Calculated properties

With r2SCAN+rVV10, we obtain for CoS4Ta (space group Pmn21) an electron effective mass along the a axis of 0.44 mₑ, an effective electron mass in the c direction of 2.9 mₑ and an electron effective mass m_e* along the b direction of 7.9 mₑ. With DFT-r2SCAN, we obtain for C3Cr2Nb4P3 (space group C2/c) an occupied P 3p band center relative to the Fermi level of -4.18 eV.